Calculated properties

Q: What does r2SCAN with semicore states give for a Ga atom (bonded to 5 O at 1.87 to 2.04 Å) in a-Ga-Zn-O (cation ratio Ga:Zn = 2:1) (quenched sample no. 2, free of defects) (remark: such values missed their lab check; a learned potential made the glass)?
A: The quadrupole coupling C_Q of ⁷¹Ga is 10.6 MHz.

Q: What does r2SCAN meta-GGA give for a Ga atom (bonded to 4 O; to 5 O without the defect; 3.89 Å from the defect) at an O vacancy (charge +2; the missing O was bonded to 2 In, 1 Ga and 1 Zn; nearest metals Zn at 1.9 Å, Ga at 2.0 Å, In at 2.4 Å, In at 2.6 Å and Ga at 3.3 Å) in amorphous mixed oxide of indium, gallium and zinc in the atomic proportions 2:1:2 (remark: such values missed their lab check; a learned potential made the glass)?
A: The quadrupole coupling C_Q of ⁷¹Ga is -21.5 MHz and the field-gradient asymmetry η is 0.84.

Q: What does HSE06 on r2SCAN geometries give for a Ga atom (bonded to 6 O; 3.62 Å from the defect) at an O vacancy holding two H (charge +2; as one H on metal and a hydroxyl; the missing O was bonded to 4 Ga; nearest metals Ga at 1.8 Å, Ga at 2.0 Å, Ga at 2.2 Å, Ga at 2.2 Å and Ga at 3.3 Å) in a-In-Ga-O (cation ratio In:Ga = 1:2) (remark: such values missed their lab check; a learned potential made the glass)?
A: The quadrupole coupling C_Q of ⁷¹Ga is -28.3 MHz.

Q: What does HSE06 on r2SCAN geometries give for a Ga atom (bonded to 4 O at 1.82 to 1.91 Å) in amorphous InGaZnO4 of low density (5.53 g/cm³) (defect-free, quenched sample 6) (remark: such values missed their lab check; a learned potential made the glass; the sign means little, as η is near 1)?
A: The quadrupole coupling C_Q of ⁷¹Ga is 18.4 MHz.

Task: estimate the LAK on r2SCAN geometries result for a Ga atom (bonded to 4 O and 1 H; to 5 O without the defect; 1.71 Å from the defect) at interstitial H (charge -1; as H on metal; nearest metals Ga at 1.7 Å, Ga at 1.7 Å, Ga at 2.8 Å, Ga at 3.1 Å and Zn at 3.3 Å) in amorphous mixed oxide of indium, gallium and zinc in the atomic proportions 2:1:1 (remark: such values missed their lab check; a learned potential made the glass; usually not the lowest form at this charge).
Answer: quadrupole coupling C_Q of ⁷¹Ga 12.0 MHz

Task: estimate the HSE06 on r2SCAN geometries result for a Ga atom (bonded to 6 O; 3.86 Å from the defect) at interstitial H (charge -1; as a hydroxyl; nearest metals Ga at 2.4 Å, Zn at 2.5 Å, Zn at 2.5 Å, Ga at 2.8 Å and In at 3.0 Å) in amorphous mixed oxide of indium, gallium and zinc in the atomic proportions 1:4:1 (remark: such values missed their lab check; a learned potential made the glass; it may ionize in a larger cell; metals trap two of the electrons, and in HSE06 such forms are almost never as stable as charge +1).
Answer: quadrupole coupling C_Q of ⁷¹Ga -7.8 MHz

Q: What does r2SCAN meta-GGA give for a Ga atom (bonded to 5 O at 1.84 to 2.24 Å) in amorphous In-Ga-Zn oxide (In:Ga:Zn = 3:1:2) (defect-free, quenched sample 4) (remark: such values missed their lab check; a learned potential made the glass)?
A: The quadrupole coupling C_Q of ⁷¹Ga is 23.2 MHz and the field-gradient asymmetry η is 0.15.

Q: What does LAK on r2SCAN geometries give for a Ga atom (bonded to 4 O and 1 H; to 4 O without the defect; 1.90 Å from the defect) at an O vacancy holding one H (charge -1; as H on metal; the missing O was bonded to 2 Ga and 2 Zn; nearest metals Ga at 1.3 Å, Zn at 1.8 Å, Zn at 2.0 Å, Zn at 3.1 Å and Ga at 3.6 Å) in amorphous mixed oxide of indium, gallium and zinc in the atomic proportions 1:3:6 (remark: such values missed their lab check; a learned potential made the glass; metals trap two of the electrons, and in HSE06 such forms are almost never as stable as charge +1; includes a lasting rearrangement of the glass)?
A: The quadrupole coupling C_Q of ⁷¹Ga is 13.9 MHz.